amorphous InGaZnO4, In atom (with a share of the trapped electrons; neighbours O at 2.14, 2.17, 2.18 and 2.23 Å; nearest metal In at 2.70 Å; 1.75 Å from the defect) at an O vacancy (charge 0; the missing O was bonded to 2 In and 1 Zn; nearest metals In at 1.8 Å, In at 1.8 Å, Zn at 2.9 Å, Zn at 3.4 Å and Ga at 3.6 Å) by r²SCAN ΔSCF (remark: not checked against measurements; a learned potential made the glass) → core-level In 3d binding-energy shift (relative to its element's mean in the defect-free film) -0.68 eV
amorphous In-Ga-Zn-O (In:Ga:Zn = 4:2:3), In atom (neighbours O at 2.08, 2.09, 2.17, 2.24, 2.37 and 2.40 Å; nearest metal In at 3.01 Å), melt-quench model no. 2, without defects by r²SCAN ΔSCF (remark: not checked against measurements; a learned potential made the glass) → core-level In 3d binding-energy shift (relative to its element's mean in the defect-free film) 0.20 eV
amorphous In-Ga-Zn-O (In:Ga:Zn = 1:1:4), In atom (with a share of the trapped electrons; neighbours O at 2.05, 2.06 and 2.08 Å; nearest metal In at 2.66 Å; 2.49 Å from the defect) at interstitial H (charge -1; as a hydroxyl; nearest metals Zn at 2.2 Å, Zn at 2.3 Å, In at 2.5 Å, Zn at 2.7 Å and Zn at 2.9 Å) by LAK ΔSCF on r²SCAN geometries (remark: not checked against measurements; a learned potential made the glass; metals trap two of the electrons, and in HSE06 such forms are almost never as stable as charge +1; includes a lasting rearrangement of the glass; without the cell's charged background, about 0.2 eV higher per unit of positive charge) → core-level In 3d binding-energy shift (relative to its element's mean in the defect-free film) -0.51 eV
amorphous In-Ga-Zn-O (In:Ga:Zn = 2:1:1), In atom (neighbours O at 2.09, 2.14, 2.17, 2.23, 2.26 and 2.33 Å; nearest metal In at 3.23 Å), melt-quench model no. 5, without defects by LAK ΔSCF on r²SCAN geometries (remark: not checked against measurements; a learned potential made the glass) → core-level In 3d binding-energy shift (relative to its element's mean in the defect-free film) 0.11 eV